Simulation summary

optB88-vdW gives LiSbSe2 (Pmmn) (remark: doubtful: it includes the strain energy of another functional's geometry) a ΔE vs. I41/amd order of 3.170 meV/atom.